Simulation summary

## low-cristobalite SiO2(101) (single-silanol coverage: 4.9 nm⁻²), band of the Hf-O stretch of OH bonded to Al and Hf (mixed with the Al-O stretch of OH bonded to Al and Hf; one mode per cell) at the reacting site after the step Hf-O-H* + AlMe3 → Hf-O-AlMe2* + CH4 (earlier: HfCl4 binds at O-H and loses Cl as HCl, then H2O replaces the grafted group's Cl with OH, releasing HCl (three times)), cell area 1.6 nm²
PBEsol results
remark: the product may have lower forms
avg. bond length (stretching bonds): 2.075 Å

## Si(111) covered with hydrogen except at the reacting site, band of the Si-H stretch of SiH bonded to three Si (one mode per cell) beside the reacting site before the step SiH2Cl2(g) → SiH2Cl* + Cl* (at two neighbouring top atoms (bare Si and bare Si)), cell area 1.2 nm²
PBEsol results
avg. bond length (stretching bonds): 1.508 Å